{"formula": "Ga at the bcc Mo Σ3(110) twist grain boundary", "case": "Γ = 1/0.84 atoms/nm²", "xc": "GGA-PBEsol", "remark": "the same calculation in r2SCAN missed its lab check", "impurity segregation energy from substitutional solution in bulk molybdenum, energetically most favourable site (negative if bound) [eV]": -0.09}